First-principles data

RPBE//r²SCAN+rVV10 gives the etch step HBr(g) → Br (on 1 In) + H (on 1 P) (HBr splitting its H-Br bond, starting over In and P) on InP(110) at zero adsorbate coverage (surface area of 1.47 nm² per cell) (remark: not checked against measurements) a ΔE_ads before reaction (negative if bound) of 0.03 eV, an energy of the product relative to the separated reactants of -1.01 eV and an energy change for the same dissociation on going from isolated reactants to the most stable product identified (whose bonding need not match the equation) of -1.16 eV.

r2SCAN meta-GGA gives wurtzite GaN with Sr on 8.33% of the cation sites and Si on 8.33% of the cation sites (stress-free, one quasi-random Ga40Sr4Si4N48 cell) (remark: not checked against measurements) an open-circuit longitudinal sound velocity along the c axis of 7.53 km/s.

RPBE//r²SCAN+rVV10 gives the etch step (*O)3SiCl + H2O(g) → (*O)2SiCl(OH) + *OH (H2O breaking the Si-O back bond) on α-cristobalite SiO2(101) with 4.9 single silanols per nm² (1.63 nm² cell) (remark: not checked against measurements) a ΔE_ads prior to reaction (< 0 when bound) of -0.33 eV, an energy change on forming the product from the separated reactants of 0.35 eV and an energy change on forming the product from the separated reactants at the most favourable site identified of 0.27 eV.

transition-state theory on r²SCAN+rVV10 predicts that a single Mn atom adsorbed on clean TiN(100) (remark: this method missed its lab check on barriers) has a k_hop per path along the easiest direction (T = 25 °C) of 5.4e+07 s⁻¹, a k_hop per path along the easiest direction (T = 100 °C) of 4.3e+08 s⁻¹, a k_hop per path along the easiest direction (T = 250 °C) of 4.5e+09 s⁻¹ and a k_hop per path along the easiest direction (T = 400 °C) of 1.7e+10 s⁻¹.

LAK ΔSCF on r²SCAN geometries predicts that the O atom (of those within 4 Å) whose 1s level changes most at an O vacancy holding one H (charge +1) in amorphous Ga-Zn-O with Ga:Zn = 2:1 (remark: not checked against measurements; a learned potential made the glass; without the cell's charged background, about 0.2 eV higher per unit of positive charge; some sites include a lasting rearrangement of the glass) has an O 1s core-level shift (CLS) averaged over 6 sites and referenced to the mean O binding energy in the defect-free film of 0.39 eV, an O 1s core-level binding energy shift relative to the O average in the defect-free film (minimum over 6 sites) of -0.68 eV and a ΔBE(O 1s) relative to the O mean in the defect-free film (max of 6 sites) of 1.19 eV.

optB88-vdW//rev-vdW-DF2 gives the elementary step *SiCl₂OC(CH₃)(CHC(CH₃)(O)) → *acac + *SiCl₂ over Si-terminated RhSi(011) (MnP-type cell with b < a < c) (acac: acetylacetonate) (remark: the same calculation in rev-vdW-DF2 missed its lab check; the saddle has no imaginary mode on a rigid slab) a forward activation barrier from the adsorbed reactant of 0.96 eV.

ωB97M-V//PBE0-D3(BJ) gives the gas-phase reaction Al(nPr)3 → AlH(nPr)2 + propene (remark: this method missed its lab check) a Δ‡H at 298 K (one step) of 118.3 kJ/mol, a Gibbs free energy of activation at 298 K and 1 bar (one step) of 118 kJ/mol, a Gibbs free energy of activation at 500 K and 1 bar (one step) of 117 kJ/mol and a Gibbs free energy of activation at 700 K and 1 bar (one step) of 116 kJ/mol.

HSE06 on r²SCAN geometries predicts that an O atom (bonded to 2 In, 1 Ga and 1 Zn; 2.96 Å from the defect) at an O vacancy (charge +2; the missing O was bonded to 1 In, 1 Ga and 2 Zn; nearest metals Zn at 2.1 Å, Zn at 2.2 Å, Ga at 2.2 Å, In at 2.3 Å and Ga at 2.9 Å) in amorphous InGaZnO4 (cooled at 3 K/ps) (remark: such values missed their lab check; a learned potential made the glass) has a ¹⁷O quadrupolar coupling constant C_Q of -2.35 MHz.

r2SCAN meta-GGA predicts that amorphous Ga₂O₃ with one O atom replaced by N (O site, originally CN = 4 with r(O–Ga) = 1.86, 1.94, 2.05, 2.08 Å) (remark: a learned potential made the glass; not checked against measurements, and a related check on crystals missed; the RPA puts such levels lower in energy; one site in one model) has a (+/−) transition level below the conduction band of 1.14 eV.

r²SCAN+rVV10 predicts that the reaction Hf(NMe2)4 → C8H23HfN4* + H* (by C-H scission; Hf(NMe2)4 = tetrakis(dimethylamido)hafnium) at a full inhibitor layer of (diethylamino)trimethylsilane (bound by SiMe3(NEt2) → SiC7H18N* + ½ H2; 2.0 per nm²) on pristine W(110) (A = 1.48 nm² per cell) (remark: an unconfirmed saddle; the inhibitors move aside, over an unknown barrier) has an interatomic distance between the reacting carbon and hydrogen atoms at the transition state of 1.60 Å, an interatomic distance between the reacting hydrogen and tungsten atoms at the transition state of 2.08 Å and an interatomic distance between the reacting carbon and tungsten atoms at the transition state of 2.35 Å.

RPBE gives CaCu5-type Cu₅Sr (remark: not checked against measurements) a total Fermi surface area, summed over both spins of 26.9 Å⁻², an average Fermi velocity of 7.50 ×10⁵ m/s and a g(E_F), electronic density of states per atom at the Fermi level of 0.446 states/(eV atom).

DFT (PBEsol) predicts that fluorine interstitial at a screw dislocation with Burgers vector b = 1/2⟨111⟩ in molybdenum [No. 229] (b = 1/2⟨111⟩, line direction ⟨111⟩, defect spacing of 8.1 Å along the line) has a d_NN(F) in the bulk of 2.02 Å and a net charge on the fluorine atom from Löwdin population analysis, in the bulk of -0.32 e.

harmonic transition-state theory on r²SCAN+rVV10//rev-vdW-DF2 gives C6* chain scission to CCCC* and C2* on Ru(0001) (chain-C6: a chain of bare carbon atoms) (remark: the same calculation in rev-vdW-DF2 missed its lab check on barriers) a 200 °C forward rate constant, log10(k/s⁻¹) of -1.8, a 300 °C forward rate constant, log10(k/s⁻¹) of 0.6, a 400 °C forward rate constant, log10(k/s⁻¹) of 2.4 and a log10 of the backward rate constant in site⁻¹ s⁻¹ at 300 °C and unit coverages of 0.4.

B2GP-PLYP-D3(BJ)//ωB97X-D3(BJ) gives the gas-phase dissociative ionization e⁻ + CH2=CF → CF⁺ + CH2 + 2 e⁻ (parent molecule: 1-fluorovinyl radical) (remark: not checked against measurements) a 0 K thermochemical limit for the reaction of 14.54 eV.

r2SCAN meta-GGA gives an O atom (bonded to 2 In and 2 Zn; 3.43 Å from the defect) at an O vacancy (charge +2; the missing O was bonded to 2 In, 1 Ga and 1 Zn; nearest metals Zn at 2.1 Å, In at 2.4 Å, Ga at 2.5 Å, In at 2.7 Å and Zn at 3.3 Å) in amorphous InGaZnO_x (In/Ga/Zn molar ratio 3/1/1) (remark: such values missed their lab check; a learned potential made the glass; includes a lasting rearrangement of the glass) a ¹⁷O quadrupolar coupling constant C_Q of 2.32 MHz and a quadrupolar asymmetry of 0.73.

r²SCAN-D4/SMD//B3LYP-D4 predicts that the aqueous cleavage of the Si-O bond of Si(CH=CH2)(OH)2-OSiH3 (a cluster model of a low-k film or a silane's monolayer) by acid hydrolysis with H3O⁺ (associative pathway, 3 additional explicit waters, etchant concentration 1 mol/L) (remark: this method missed its lab check; the change with temperature is unreliable; a structure keeps a stray imaginary mode; probably too high, as the hydronium must stay beside the bond) has a per-bond log10 TST rate (rate in s⁻¹) for 1 M etchant at T = 80 °C of -1.0 and a per-bond log10 TST rate (rate in s⁻¹) for 1 M etchant at T = 160 °C of -0.3.